Within r²SCAN, orthorhombic YCo2GaC (yttrium cobalt gallium carbide) in Cmcm, No. 63 is found to have a partial DOS of Y 4d states at EF per eV and Y atom of 0.39, a partial DOS of Co 3d states at EF per eV and Co atom of 0.82, a partial DOS of Ga 4s states at EF per eV and Ga atom of 0.029, a partial DOS of Ga 4p states at EF per eV and Ga atom of 0.24 and a partial DOS of C 2p states at EF per eV and C atom of 0.24.